When a C atom (bonded to 3 Si at 1.78 to 1.81 Å; 1.9 Å from the defect's centre; 1.2 Å into the 4H-SiC from the interface) at interstitial H (charge -1; 0.6 Å into the amorphous SiO2 from the interface) in a stack of SiO<sub>2</sub>-covered 4H-SiC(1-100) is calculated with HSE06 (remark: one small model of the interface; the H stays a proton, with its electrons on the stack's own atoms), the intrinsic-atomic-orbital (IAO) charge of C (ground state) is -1.21 e.